DFT results

| Compound | Method | Remark | Result |
|---|---|---|---|
| SiH₂F₂* dissociation into SiH₂F* and F* on the Si-terminated C49-TiSi₂(021) surface (a < c < b) | harmonic transition-state theory on rev-vdW-DF2 | this method missed its lab check on barriers | log10 k_fwd (s⁻¹) at 200 °C 5.3; log10 k_fwd (s⁻¹) at 300 °C 6.4; log10 k_fwd (s⁻¹) at 400 °C 7.2; log10 of the reverse rate constant in s⁻¹ at 300 °C, per site at unit coverages 1.5; log10 of the probability of reaction per surface impingement from the gas at 300 °C -7.9 |
| fcc Ir Σ99 [11̄0](771) symmetric tilt grain boundary | RPBE | the same calculation in r2SCAN missed its lab check | σGB (grain boundary energy) 1.237 J/m2 |